First-principles data

Crystal	Case	Method	Remark	C 1s BE (vs. E$_{vac}$ of the adsorbate-free surface, one-point calibration to experiment) [eV]
bare AlN(10-10)	C atom (in C2H6N; bonded to 3 H and N; C-N 1.46 Å) of reacted W(NtBu)2(NMe2)2 (split into C10H24N3W (on Al and N) and C2H6N (on Al)), coverage 0.59 per nm²	r2SCAN ΔSCF on r2SCAN+rVV10 geometries	its lab check passed, but had no case like this; other products may be lower	289.82